Computed values

formula & symmetry & functional & density [g/cm³] & energy above competing phases [meV/atom] & cohesive energy [eV/atom] \\
\hline
tetragonal ytterbium orthovanadate (YbVO$_{4}$) & I4$_{1}$/a, no. 88 & r2SCAN & 7.00 & -172 & 6.07 \\